We ran PBE0-D3(BJ) on r2SCAN+rVV10 geometries on the reaction Si-C + H2S → Si-SH + H-C of one molecule with one Si-C bond in a-SiC:H with 42 at.% H (modeled as Si40C44H60) (at one 1.86 Å bond picked as typical, with the attacked Si bonded to 1 H and 3 C, and the leaving C to 4 Si at angles of 95°, 104° and 109° to the bond) (remark: the same calculation in r2SCAN+rVV10 missed its lab check on reaction energies; the glass is a bond-switching model) and found that its ΔEr with respect to the isolated gas molecule and the empty glass host (exothermic if < 0) is 1.30 eV.
When the band of the symmetric Si-C stretch of CH3 bonded to Si (one mode per cell) at the reacting site after the step Hf-O-H* + SiMe3(NMe2) → Hf-O-SiMe3* + HNMe2 (earlier: HfCl4 binds at O-H and loses Cl as HCl, then H2O replaces the grafted group's Cl with OH, releasing HCl (three times)) on (101)-oriented alpha-cristobalite SiO2 with 4.9 Q3 Si-OH surface sites per nm² (1.6 nm² cell) is calculated with rev-vdW-DF2 (remark: not checked against measurements; another conformer than in r2SCAN+rVV10; the product may have lower forms), the per-cell infrared absorption intensity for light polarized normal to the surface is 1.0 km/mol.
When an O atom (bonded to 2 In and 1 Ga; 2.88 Å from the defect) at an O vacancy with one H 3.5 Å away (charge -1; as H on metal; the missing O was bonded to 3 In and 1 Ga; the metals nearest to the vacant site are In at 1.6 Å, In at 1.8 Å, In at 2.2 Å, Zn at 3.5 Å and Ga at 3.6 Å) in amorphous InGaZnO4 is calculated with r2SCAN (remark: such values missed their lab check; a learned potential made the glass; metals trap two of the electrons, and in HSE06 such forms are almost never as stable as charge +1), the ¹⁷O NMR quadrupolar coupling parameter C_Q is 4.06 MHz and the quadrupolar asymmetry parameter ηQ is 0.15.
We ran r2SCAN on a Ga atom (bonded to 4 O; to 5 O without the defect; 3.28 Å from the defect) at an O vacancy holding two H (charge +2; as one H on metal and a hydroxyl; the missing O was bonded to 3 Ga; nearest metals Ga at 1.8 Å, Ga at 1.8 Å, Ga at 2.3 Å, Ga at 2.9 Å and Ga at 3.3 Å) in amorphous Ga2O3 (remark: such values missed their lab check; a learned potential made the glass) and found that its quadrupole interaction constant C_Q of the ⁷¹Ga nucleus is -21.1 MHz and its quadrupolar asymmetry parameter ηQ is 0.15.